Simulation summary

SevenNet-0 (machine-learned potential) gives rhombohedral ordered Mg0.5Zn0.5S0.625Se0.375 (R3m) (ε_biax = -2% in the (0001) plane) an elastic strain energy of 6.347 meV/atom and an average of the two in-plane principal stresses (tension taken as positive) of -2.262 GPa.